Calculated properties

We ran r2SCAN+rVV10 on tetragonal Ag2MgGaTe4 (I-4) and found that its absorptive part of the interband relative permittivity at 3 eV is 2.7 and its absorptive part of the interband relative permittivity at 5 eV is 9.0.
We ran DFT-r2SCAN on Sr2CaPdPt8 (R-3m) and found that its density of electronic states at εF is 0.64 per eV per atom.
When orthorhombic Mg2Ag5In2 (Amm2) is calculated with DFT-r2SCAN, the lightness in the CIE L*a*b* color space is 87, the a* is 1, the CIE b* is -3 and the C* is 3.
When La2Cu2SnGe (P-6m2) is calculated with DFT-r2SCAN, the C11 is 151 GPa, the C12 is 52.8 GPa, the C13 is 50.7 GPa, the C33 is 94.5 GPa and the C44 is 44.7 GPa.